Computed values

Crystal & Space group & Functional & Result \\
\hline
Sr$_{3}$MoO$_{6}$ & P1 & r2SCAN with spin–orbit coupling & spin splitting ΔE$_{VB}$ 0.00 meV; conduction-band spin splitting 0.00 meV \\
BiScSe$_{3}$ & P2$_{1}$/m & r2SCAN with spin–orbit coupling & spin splitting ΔE$_{VB}$ 0.00 meV; linear spin-splitting coefficient for holes 0.00 eV Å; conduction-band spin splitting 0.00 meV; conduction-band spin-splitting constant α 0.00 eV Å \\
Rb2TiP2 & Ibam & r2SCAN with spin–orbit coupling & spin splitting ΔE$_{VB}$ 0.00 meV; linear spin-splitting coefficient for holes 0.00 eV Å; conduction-band spin splitting 0.00 meV; conduction-band spin-splitting constant α 0.00 eV Å \\
Rb$_{5}$ScO$_{4}$ & Pmmn & r2SCAN with spin–orbit coupling & spin splitting ΔE$_{VB}$ 0.00 meV; linear spin-splitting coefficient for holes 0.00 eV Å; conduction-band spin splitting 0.00 meV; conduction-band spin-splitting constant α 0.00 eV Å \\
C$_{10}$H$_{14}$N$_{2}$O$_{5}$ & P1 & r2SCAN with spin–orbit coupling & spin splitting ΔE$_{VB}$ 0.00 meV; conduction-band spin splitting 0.00 meV \\
TlAgCa2Br6 & R3 & r2SCAN with spin–orbit coupling & spin splitting ΔE$_{VB}$ 60 meV; conduction-band spin splitting 7 meV; conduction-band spin-splitting constant α 0.18 eV Å \\
GaCl$_{3}$ & C2/m & r2SCAN with spin–orbit coupling & spin splitting ΔE$_{VB}$ 0.00 meV; linear spin-splitting coefficient for holes 0.00 eV Å; conduction-band spin splitting 0.00 meV; conduction-band spin-splitting constant α 0.00 eV Å \\
Cs2MoO2S2 & P21/c & r2SCAN with spin–orbit coupling & spin splitting ΔE$_{VB}$ 0.00 meV; linear spin-splitting coefficient for holes 0.00 eV Å; conduction-band spin splitting 0.00 meV; conduction-band spin-splitting constant α 0.00 eV Å \\
KNa$_{3}$Au$_{2}$P$_{2}$ & Pm & r2SCAN with spin–orbit coupling & spin splitting ΔE$_{VB}$ 0.00 meV; conduction-band spin splitting 17 meV; conduction-band spin-splitting constant α 0.77 eV Å \\
Ga$_{4}$CO$_{4}$ & Cmc2$_{1}$ & r2SCAN with spin–orbit coupling & spin splitting ΔE$_{VB}$ 0.00 meV; conduction-band spin splitting 0.00 meV \\
La2SnO5 & Pnma & r2SCAN with spin–orbit coupling & spin splitting ΔE$_{VB}$ 0.00 meV; linear spin-splitting coefficient for holes 0.00 eV Å; conduction-band spin splitting 0.00 meV; conduction-band spin-splitting constant α 0.00 eV Å \\
LiScTeSe & P3m1 & r2SCAN with spin–orbit coupling & spin splitting ΔE$_{VB}$ 0.00 meV; conduction-band spin splitting 0.00 meV \\